PBE gives PaRh6As4 [P-6m2] a density of 10.84 g/cm³, an energy above competing phases of 37 meV/atom, a cohesive energy of 5.43 eV/atom and a states at Fermi level of 0.79 per eV per atom.
r2SCAN+rVV10, from the Fermi surface gives Ir2Pt2Be5 [I4/mmm, #139] a mean plasma frequency of 5.73 eV.